DFT results

Compound & Space group & Functional & net spin moment [μB per atom] \\
\hline
orthorhombic BiCu$_{3}$O$_{2}$(SeO$_{3}$)$_{2}$Br & Pmmn & r2SCAN+rVV10 & 0.20 \\
rhombohedral La$_{3}$Ni$_{6}$Rh$_{2}$Pt & R$\bar{3}$m & r2SCAN meta-GGA & 0.20 \\